DFT results

[r²SCAN+rVV10] BuPO3H2 adsorbed on amorphous Al2O3 with 7.2 OH per nm², undissociated, 0.45 molecules/nm² (remark: not checked against measurements; one small patch, and a learned potential made the glass; the surface is metastable, as it has a lower form): adsorption energy (negative if bound) = -2.61 eV
[DFT (r2SCAN)] diamond cubic Si, substitutional Nb, μ_tot(q = +1) = 0 μB, μ_tot(q = 0) = 1 μB: mass-weighted displacement ΔQ between the charge states (+1/0) = 9.54 amu^½ Å, largest displacement of an atom between the charge states (+1/0) = 0.86 Å
[rev-vdW-DF2] adsorbed CH2CHCH2 on Al/Co-terminated CoAl(110) (remark: this method missed its lab check): formation energy (against CH4(g) and H2(g)) = 1.96 eV
[transition-state theory on ωB97M(2)//PBE0-D3(BJ)] gas-phase reaction Zr(OMe)4 → ZrH(OMe)3 + HCHO (remark: not checked against measurements; the saddle lies below the separated products): log10 of the high-pressure rate constant in s⁻¹ (200 °C) = -11.6, log10 of the high-pressure rate constant in s⁻¹ (300 °C) = -7.0, log10 of the high-pressure rate constant in s⁻¹ (400 °C) = -3.7
[DFT (PBEsol)] rock-salt MgO with 5 Be for Mg in 16 formula units, lowest arrangement found, stress-free (remark: not checked against measurements; the rock-salt cell is probably only metastable): energy relative to 0.687 rock-salt MgO + 0.313 wurtzite BeO = 315.1 meV per formula unit
[PBE0-D3(BJ)/SMD//B3LYP-D4] the aqueous cleavage of the Si-O bond of Si(OSiH3)(OH)2-OSiH3 (a cluster model of SiO2) by acetic acid, 3 further explicit waters, etchant at 1 mol/L, associative path (remark: this method missed its lab check; in ωB97M-V/SMD it lies below a neighboring minimum, so is no barrier from that side): Gibbs energy of the second transition state relative to the separated reactants (H transfer, 25 °C) = 69.4 kJ/mol
[DFT (PBEsol)] SiO2(101) (α-cristobalite, 4.9 single silanols/nm²), band of the antisymmetric C-H stretch of CH2 bonded to two C (mixed with the antisymmetric C-H stretch of CH2 bonded to C and Si; one mode per cell) at the reacting site after the step O-H* + Si(nPr)Cl3 → O-Si(nPr)Cl2* + HCl, simulation cell of 1.6 nm² (remark: not checked against measurements; the product may have lower forms; rough, from few k-points): infrared intensity (per cell, summed over both in-plane directions) = 2.2 km/mol
[HSE06 on r²SCAN geometries] amorphous In-Ga-Zn-O (In:Ga:Zn = 1:3:6), O vacancy (charge +1; the missing O was bonded to 2 Ga and 1 Zn; nearest metals Ga at 1.6 Å, Ga at 1.8 Å, Zn at 2.5 Å, Ga at 3.4 Å and Zn at 3.5 Å) (remark: not checked against measurements; a learned potential made the glass; this form is never the stable one in HSE06): standard deviation of the whole ESR pattern from In, Ga and H hyperfine splittings = 44.6 mT, standard deviation of the whole ESR pattern from In, Ga and H hyperfine splittings (without the nucleus that adds most) = 21.3 mT, participation ratio of the spin (as a share of a cell of about 150 atoms) = 0.052
[r²SCAN+rVV10] epitaxial Fe film lattice-matched in plane to the bare MgO(100) substrate, coverage of 1 monolayer: work function = 4.08 eV, shortest distance from the first layer to substrate O = 2.12 Å, Bader charge per atom of the first layer = -0.04 e, magnitude of the top layer's Hirshfeld spin moment per atom = 3.42 μB, top layer's d-band centre relative to the Fermi level = -1.60 eV
[B2GP-PLYP-D3(BJ)//ωB97X-D3(BJ)] dissociative attachment of a free electron to an isolated SeBr molecule to form Se⁻ and Br (remark: not checked against measurements): thermochemical threshold energy at 0 K = 0.31 eV
[ωB97M-V//ωB97X-D3(BJ)] gas-phase dissociation Si(CH2SiMe3)F3⁻ → Si(CH2SiMe3)F2⁻ + F (remark: not checked against measurements; the ion is at best metastable; a dipole-bound anion wouldn't show in this basis): dissociation energy at 0 K = 4.37 eV
[r²SCAN+rVV10] pristine W(110) surface, reaction AlMe2* → AlMe* + Me* (further dissociation; following AlMe3 → AlMe2* + Me*; the grafted Al is bonded to four W of the surface), surface supercell of 1.13 nm² (remark: not checked against measurements): activation barrier (from the start of the path) = 0.00 eV, reverse barrier = 0.35 eV
[DFT (r2SCAN)] wurtzite Al0.75Sc0.25N containing 16.7 at.% gadolinium relative to total cations, zero external stress, single Al28Sc12Gd8N48 SQS cell, concerted ferroelectric switching via layered hexagonal geometry: spontaneous polarization (half the charge switched along c) = 103.0 μC/cm²
[HISS + transition-state theory with a kT/h prefactor] oxygen vacancy near the a-Al2O3/a-In3GaZn2O8 interface, 2.1 Å into the amorphous Al2O3 from interface 2, total charge +2, reaction: H in the O vacancy + H on a nearby anion → the vacancy + H2 (remark: one path at one site in one model; the reactants have a lower arrangement; not checked against measurements): log10 of the zero-point-corrected forward rate per second (at 125 °C) = 2.8, log10 of the zero-point-corrected forward rate per second (at 400 °C) = 7.2
[HISS] H-decorated O vacancy near the interface of amorphous HfO2 on amorphous InGaZnO4, 1.1 angstroms inside the HfO2 (amorphous) from interface 1 (remark: one site in one model; a nearby site is lower; a lower state of another sort isn't counted; a lower structure may be missing; the passivant doesn't stay bonded at the defect; includes a wider rearrangement of the stack; not checked against measurements): passivation reaction energy (negative if exothermic) exchanging atoms with H2 molecules (Fermi level at mid-gap of amorphous InGaZnO4) = -4.75 eV
[PBE0-D3(BJ)//ωB97X-D3(BJ)] the gas-phase ion-pair formation e⁻ + Si(iPr)F2 → Si(iPr)F⁺ + F⁻ + e⁻ (remark: not checked against measurements): thermochemical threshold energy at 0 K = 10.10 eV